Simulation summary

| Formula | Symmetry | Method | Result |
|---|---|---|---|
| Bi2 Ce1 Cu2 O4 S2 | #139 | r2SCAN | magnitude of C<sub>Q</sub>(Cu) 4.37 MHz; max. NQR freq. (Cu) 2.19 MHz; V<sub>zz</sub> at the O nucleus -4.76 ×10²¹ V/m²; asymmetry parameter of the electric field gradient at O 0.92; magnitude of C<sub>Q</sub>(O) 2.95 MHz; max. NQR freq. (O) 0.791 MHz |
| AgIn<sub>6</sub>Sn<sub>2</sub> | C2/m, monoclinic | r2SCAN | N(E<sub>F</sub>) including spin-orbit coupling 0.43 per eV per atom |
| Ca10V6O25 | P-3 | r2SCAN | V<sub>zz</sub> at the V nucleus 3.72 ×10²¹ V/m²; asymmetry parameter of the electric field gradient at V 0.35; magnitude of C<sub>Q</sub>(V) 4.68 MHz; max. NQR freq. (V) 0.990 MHz |
| Rb2ScF5 | C2/m | r2SCAN | bulk/shear modulus ratio 1.77; longitudinal sound velocity 4.01 km s⁻¹; shear-wave speed c<sub>s</sub> 2.28 km s⁻¹; Debye-averaged speed of sound 2.53 km s⁻¹; Debye temp. 291 K; minimum lattice thermal conductivity κ<sub>min</sub> 0.71 W/m-K |
| SrPt<sub>2</sub>Au<sub>3</sub> | P6/mmm, hexagonal | r2SCAN | mean Bader charge on strontium atoms 1.49 e; mean Bader charge on platinum atoms -0.42 e; mean Bader charge on gold atoms -0.22 e |
| SmCuGa3 | I4mm | r2SCAN | real part of the dielectric constant at a wavelength of 633 nm 4.8; absorptive part ε<sub>2</sub> of the complex permittivity for 633 nm light 32 |
| BaW<sub>2</sub>O<sub>6</sub> | C2/m, monoclinic | HSE06 | theoretical band gap E<sub>g</sub> 1.8 eV |
| Ru<sub>2</sub>Rh<sub>4</sub>Pt<sub>3</sub> | C2/m, monoclinic | HSE06 | theoretical band gap E<sub>g</sub> 0.0 eV |
| ZrAl3-type Pd3In | I4/mmm | r2SCAN | ε″ (interband, 0.5 eV) 64; ε″ (interband, 0.75 eV) 61; ε″ (interband, 1 eV) 65; ε″ (interband, 1.25 eV) 51; ε″ (interband, 1.5 eV) 38; ε″ (interband, 2 eV) 21 |
| K2NiIO6 | C2/m | r2SCAN | per-atom electron population of the occupied O(2p) states 4.9; O 2p-band center vs. VBM (occupied states) -2.83 eV |
| Ti<sub>2</sub>AgAl | P4/mmm, tetragonal | r2SCAN | C<sub>abs</sub>/V of a small sphere in water (400–700 nm) 16 μm²/μm³; C<sub>abs</sub>/V of a small sphere in water (700–1350 nm) 5.6 μm²/μm³ |
| ScHfAs<sub>2</sub> | I4<sub>1</sub>/amd, tetragonal | r2SCAN | V<sub>zz</sub> at the Sc nucleus 0.63 ×10²¹ V/m²; asymmetry parameter of the electric field gradient at Sc 0.00; magnitude of C<sub>Q</sub>(Sc) 3.35 MHz; max. NQR freq. (Sc) 0.718 MHz; V<sub>zz</sub> at the Hf nucleus -1.11 ×10²¹ V/m²; asymmetry parameter of the electric field gradient at Hf 0.00 |
| Zn<sub>2</sub>Co<sub>3</sub>O<sub>8</sub> | P-1, triclinic | r²SCAN+U | elastic stiffness C11 316 GPa; elastic stiffness C12 112 GPa; elastic stiffness C13 105 GPa; elastic stiffness C22 209 GPa; elastic stiffness C23 158 GPa; elastic stiffness C33 246 GPa |
| SrPt<sub>2</sub>In<sub>2</sub> | C2/m, monoclinic | r2SCAN | ε″ (interband, 3 eV) 6.2; ε″ (interband, 5 eV) 4.9 |
| Sc<sub>4</sub>Pd<sub>3</sub>In | R-3m, rhombohedral | r2SCAN | elastic stiffness C11 159 GPa; elastic stiffness C12 89.1 GPa; elastic stiffness C13 74.2 GPa; elastic stiffness C33 172 GPa; elastic stiffness C44 33.9 GPa; elastic stiffness C14 1.0 GPa |
| Y<sub>2</sub>MgVO<sub>6</sub> | R-3, rhombohedral | r²SCAN+U | first-neighbor distance r(V–O) 1.92 angstrom; first-neighbor distance r(Mg–O) 2.03 angstrom; first-neighbor distance r(Y–O) 2.22 angstrom |